compound & space group & case & theory & remark & result \\
\hline
Ba1 Fe1 I1 O6 & P312 & neutral native barium interstitial, calculated in a cell of 27 atoms & r2SCAN+rVV10 & not the ground state & net spin moment of the cell 13 μB; largest spin moment on one atom 3.900 μB \\
Cd5 S3 Se3 Zn1 & Cm & neutral cadmium vacancy (site 2 of 5), calculated in a cell of 24 atoms & vdW-DF2 & doubtful & net spin moment of the cell 0.348 μB; largest spin moment on one atom 0.077 μB \\
Ba2Sc2O5 & P4/mmm & Ti substituting for Sc, 1 in 8 & r2SCAN meta-GGA & doubtful & net spin moment of the cell 0.185 μB; largest spin moment on one atom 0.016 μB \\
Ir1 Ta1 Zn2 & F-43m & substitutional aluminum on the zinc site (next to 4 Ir and 4 Zn), 1 of 16 replaced & DFT-LDA & doubtful & net spin moment of the cell 0.004 μB; largest spin moment on one atom 0.000 μB \\
Ga2S2Te & I41md & Sb substituting for Te, 1 in 8 & DFT (PBEsol) & - & net spin moment of the cell 1 μB; largest spin moment on one atom 0.348 μB \\
NaCuZr2F11 & P-1 & neutral Ar interstitial, 30-atom cell & r2SCAN meta-GGA & - & net spin moment of the cell 2 μB; largest spin moment on one atom 0.812 μB \\
Mg1 O6 V2 & C2/m & substitutional titanium on the vanadium site, 1 of 12 replaced & HSE06 hybrid DFT & - & net spin moment of the cell 1 μB; largest spin moment on one atom 0.595 μB \\
AlVO4 & F-43m & Ge substituting for Al, 1 in 8 & r2SCAN meta-GGA & - & net spin moment of the cell 1 μB; largest spin moment on one atom 0.198 μB \\
In3Al2AsSb4 & Imm2 & neutral Sb vacancy (site 3 of 4), 30-atom cell & DFT (PBEsol) & doubtful & net spin moment of the cell 0.394 μB; largest spin moment on one atom 0.044 μB \\
InAl3P3Sb & R3m & neutral In vacancy, 32-atom cell & DFT (PBEsol) & doubtful: the moment doesn't fit the electron count, so bands are partly filled on this k-mesh & net spin moment of the cell 0.757 μB; largest spin moment on one atom 0.142 μB \\
Pt3 S7 Se1 Sn1 & Cm & substitutional gold on the platinum site (site 3 of 3), Au doping level: 16.7% & r2SCAN meta-GGA & doubtful & net spin moment of the cell 0.500 μB; largest spin moment on one atom 0.122 μB \\
Mg2GaPN4 & Pmn21 & Hg substituting for Ga, 1 in 4 & DFT (PBEsol) & doubtful: the moment doesn't fit the electron count, so bands are partly filled on this k-mesh & net spin moment of the cell 0.629 μB; largest spin moment on one atom 0.091 μB \\
Mn1 P1 Rb1 & P4/nmm & neutral manganese vacancy, calculated in a cell of 24 atoms & HSE06 hybrid DFT & doubtful: the result may owe much to the strain of another method's geometry & net spin moment of the cell 18.43 μB; largest spin moment on one atom 3.323 μB \\
orthorhombic Ba2SiO4 & - & substitutional boron on the silicon site, 1 of 4 replaced & AM05 & - & net spin moment of the cell 1 μB; largest spin moment on one atom 0.511 μB \\
chalcopyrite CuInTe2 & - & substitutional nickel on the copper site, 1 of 10 replaced & DFT (PBEsol) & doubtful & net spin moment of the cell 0.272 μB; largest spin moment on one atom 0.141 μB \\
Ca1 Cs2 Se2 & C2/c & neutral cesium vacancy, calculated in a cell of 30 atoms & N12 & doubtful & net spin moment of the cell 0.111 μB; largest spin moment on one atom 0.039 μB \\
zinc-blende AlAs & - & substitutional copper on the aluminum site, 1 of 16 replaced & r2SCAN meta-GGA & doubtful: the moment doesn't fit the electron count, so bands are partly filled on this k-mesh & net spin moment of the cell 0.889 μB; largest spin moment on one atom 0.192 μB \\
Mg1 O8 Si2 Zn3 & Imm2 & neutral zinc vacancy (4-fold site), calculated in a cell of 28 atoms & vdW-DF-cx & - & net spin moment of the cell 1.994 μB; largest spin moment on one atom 0.336 μB \\
Ge2 Se8 Si1 Sn1 & P2 & substitutional gallium on the germanium site (site 2 of 2), 1 of 8 replaced & r2SCAN meta-GGA & doubtful: the moment doesn't fit the electron count, so bands are partly filled on this k-mesh & net spin moment of the cell 0.803 μB; largest spin moment on one atom 0.095 μB \\
cubic Y2O3 & Ia-3 & Cd substituting for Y (site 1 of 2), 1 in 16 & DFT (PBEsol) & - & net spin moment of the cell 1 μB; largest spin moment on one atom 0.115 μB \\
Cl1 Cr1 O3 Rb1 & P21/c & neutral lithium at an interstitial site, calculated in a cell of 24 atoms & DFT (PBEsol) & - & net spin moment of the cell 1.001 μB; largest spin moment on one atom 0.398 μB \\
β-InSe & P63/mmc & substitutional molybdenum on the indium site, 1 of 16 replaced & TASK & doubtful: the run may have ended in a false, metastable or unconverged electronic or spin state & net spin moment of the cell 1 μB; largest spin moment on one atom 1.024 μB \\
A-type La2O3 & - & substitutional hydrogen on the oxygen site (4-fold site), 1 of 27 replaced & LC-ωPBE & doubtful & net spin moment of the cell 1 μB \\
Ba2 La1 Nb1 O6 & C2/m & substitutional lead on the niobium site, 1 of 4 replaced & r2SCAN meta-GGA & - & net spin moment of the cell 1 μB; largest spin moment on one atom 0.146 μB \\